Calculated properties

According to PBEsol ΔSCF on r2SCAN+rVV10 geometries, a Br atom (in Br3Hf; bonded to Hf) of reacted HfBr4 (split into Br3Hf (on Hf and O) and Br (on Hf)) on hydroxylated m-HfO2(-111) slab with 2.3 singly coordinated and 2.3 bridge-bonded OH groups per nm² of surface (coverage 0.76 per nm²) (remark: its lab check passed, but had no case like this; other products may be lower) has a binding energy E_b of the bromine 3d5/2 level with respect to the vacuum level of the surface without adsorbates (calibrated to one measured line) of 74.04 eV.
At the RPBE ΔSCF on r2SCAN+rVV10 geometries level, a Br atom (bonded to 3 Ir of the surface; one of 2 alike) of reacted Br2 (split into 2 × Br (on Ir)) on bare Ir(111) (coverage 0.98 per nm²) (remark: other products may be lower) shows an E_B(Br 3d5/2) (E_F = 0, calibrated to one experimental line) of 69.36 eV.
At the HSE06 ΔSCF on r2SCAN+rVV10 geometries level, a Br atom (bonded to Hf; accepting 2 H bonds from N; one of 4 alike) of intact adsorbed HfBr4 on (0001) face of beta-Si3N4 bearing 6.0 NH2 and 6.0 NH species per square nanometre (coverage 0.67 per nm²) (remark: its lab check passed, but had no case like this) shows a binding energy E_b of the bromine 3d5/2 level with respect to the vacuum level of the surface without adsorbates (calibrated to one measured line) of 73.09 eV.
At the PBEsol ΔSCF on r2SCAN+rVV10 geometries level, a Br atom (bonded to B; accepting 2 H bonds from O; one of 3 alike) of intact adsorbed BBr3 on hydroxyl-covered (0001) face of alpha-Al2O3 bearing 15.3 bridged OH groups per square nanometre (coverage 0.73 per nm²) (remark: its lab check passed, but had no case like this; a bond of the surface opens) shows a binding energy E_b of the bromine 3d5/2 level with respect to the vacuum level of the surface without adsorbates (calibrated to one measured line) of 73.60 eV.
According to r2SCAN ΔSCF on r2SCAN+rVV10 geometries, a Br atom (bonded to Hf, and to Ru of the surface; one of 2 alike) of intact adsorbed HfBr4 on bare Ru(0001) surface (coverage 0.99 per nm²) (remark: its lab check passed, but had no case like this) has an E_B(Br 3d5/2) (E_F = 0, calibrated to one experimental line) of 69.27 eV.
According to PBEsol ΔSCF on r2SCAN+rVV10 geometries, a Br atom (bonded to Zr, and to Cu of the surface; one of 2 alike) of intact adsorbed ZrBr4 on bare Cu(111) surface (coverage 1.14 per nm²) (remark: its lab check passed, but had no case like this) has an E_B(Br 3d5/2) (E_F = 0, calibrated to one experimental line) of 68.96 eV.
At the PBEsol ΔSCF on r2SCAN+rVV10 geometries level, a Br atom (in Br3Ti; bonded to Ti) of reacted TiBr4 (split into Br3Ti (on Si) and Br (on Si)) on clean (100) surface of silicon with p(2×2) ordering of buckled dimers (coverage 0.85 per nm²) (remark: its lab check passed, but had no case like this; other products may be lower; less sure, as electrons probably drifted into a level that the hole pulls down) shows a binding energy E_b of the bromine 3d5/2 level with respect to the vacuum level of the surface without adsorbates (calibrated to one measured line) of 73.92 eV.
At the PBEsol ΔSCF on r2SCAN+rVV10 geometries level, a Br atom (bonded to 3 Mo of the surface; one of 2 alike) of reacted Br2 (split into 2 × Br (on Mo)) on bare Mo(110) surface (coverage 0.89 per nm²) (remark: other products may be lower) shows an E_B(Br 3d5/2) (E_F = 0, calibrated to one experimental line) of 69.70 eV.